Computed values

Ce₂HS₂F (space group #187)
functional: r2SCAN
saturation magnetization: 0.21 T

Y5Tl4In (space group P4/mmm)
functional: r2SCAN
saturation magnetization: 0.003 T
P(E_F): -3 %

MoCo₃Ni₄ (space group #139)
functional: r2SCAN
saturation magnetization: 0.90 T
P(E_F): -44 %

ZrV₆P₄ (space group #187)
functional: r2SCAN
saturation magnetization: 0.18 T
P(E_F): -27 %

Ca2Mg2Ni15 (space group R-3m)
functional: r2SCAN
saturation magnetization: 0.33 T
P(E_F): -65 %

Ba₂Eu₂BiSbO (space group #107)
functional: r²SCAN+rVV10
saturation magnetization: 0.73 T
P(E_F): 68 %

Rb2CoV2O7 (space group P-421m)
functional: r²SCAN+U
saturation magnetization: 0.16 T

Tutton salt Tl₂Cu(SO₄)₂·6H₂O
functional: r2SCAN
saturation magnetization: 0.034 T

TlCu₂F₈ (space group #97)
functional: r2SCAN
saturation magnetization: 0.083 T
P(E_F): 100 %

Ni₁₃Cu₃ (space group #38)
functional: r2SCAN
saturation magnetization: 0.60 T
P(E_F): -74 %

VNi₁₂Sb₃ (space group #123)
functional: r2SCAN
saturation magnetization: 0.092 T
P(E_F): 2 %

Ti₅Zn₂Al (space group #139)
functional: r2SCAN
saturation magnetization: 0.21 T
P(E_F): 1 %

Cs2CaPuI6 (space group Fm-3m)
functional: r²SCAN+rVV10
saturation magnetization: 0.15 T

Ta4MnFe3 (space group P4/mmm)
functional: r2SCAN
saturation magnetization: 0.29 T
P(E_F): 59 %

Cs₃VF₆ (space group #14)
functional: r²SCAN+U
saturation magnetization: 0.11 T

ScPu₂Cl₆ (space group #12)
functional: r²SCAN+rVV10
saturation magnetization: 0.65 T
P(E_F): 100 %

Y₂Co₃Ni (space group #166)
functional: r2SCAN
saturation magnetization: 0.39 T
P(E_F): -26 %

V2Fe3Pt3 (space group Pmmm)
functional: r2SCAN
saturation magnetization: 0.40 T
P(E_F): -80 %

RbPuP₂S₇ (space group #14)
functional: r2SCAN
saturation magnetization: 0.21 T

Ti₅Ta₂Pd (space group #42)
functional: r2SCAN
saturation magnetization: 0.016 T
P(E_F): 5 %

PaHCl2 (space group P63/mmc)
functional: r²SCAN+rVV10
saturation magnetization: 0.28 T
P(E_F): 100 %

Cu2CoTi3(PO4)6 (space group P1)
functional: r²SCAN+U
saturation magnetization: 0.13 T
P(E_F): -100 %

VP₄ (space group #15)
functional: r2SCAN
saturation magnetization: 0.071 T
P(E_F): -14 %

Li₂V₆O₁₃ (space group #12)
functional: r²SCAN+U
saturation magnetization: 0.30 T
P(E_F): 100 %